Simulation summary

## Hg3S2Te (Cc), P1 ordered phase
mBEEF results
calculated band gap: 0.00 eV

## TaNb3Fe8 (R3m), spin polarization neglected
r²SCAN results
DOS within ~0.4 eV of E_F: 1.487 states/eV per atom
energy relative to the ferromagnetically initialized state: 433.8 meV per Fe atom

## CaPb2S3 (P-3m1)
r²SCAN results
enthalpy of formation: -1.27 eV/atom

## C7H5I2NO2 (P-1)
r²SCAN results
reciprocal of the direction-averaged inverse hole effective mass: 2.075 m0

## Pd4Ag2AlZn (P4/mmm)
PET-MAD-S 1.6 (machine-learned potential) results
remark: without LO-TO splitting
highest Γ-point phonon frequency: 289 cm^-1

## titanium (Ti) (Fd-3m)
AM05 results
DOS within ~0.2 eV of E_F: 1.231 states/eV per atom
spin polarization near E_F: -33.78 %
maximum local spin moment: 0.881 Bohr magnetons

## MgZrTe2 (P63/mmc)
HSE results
calculated band gap: 0.51 eV

## CrFe2Al (F-43m)
r2SCAN+SOC results
calculated band gap: 0.00 eV

## ZrMnPt2 (P4/mmm)
GGA-PBEsol results
remark: doubtful
magneto-crystalline anisotropy energy per atom (positive values indicate an easy axis): 0.332 meV atom⁻¹
MAE density (easy axis if positive): 3.442 MJ/m³

## MnMo5 (Cmmm)
GGA-PBEsol results
remark: not the ground state
net magnetic moment μ: 0.18 Bohr magnetons per atom

## FeCu2Au (R-3m)
GGA-PBEsol results
enthalpy of formation: 0.17 eV/atom

## Ba2Al3FeO8 (P3)
HSE results
enthalpy of formation: -2.89 eV/atom